Computed values

Compound  Space group  Functional  Result
In2GaP3  P3m1  HSE06  computed direct band gap 1.065 eV
CuPt-ordered Ga0.5Al0.5As  -  PBEsol  computed bandgap energy 0.81 eV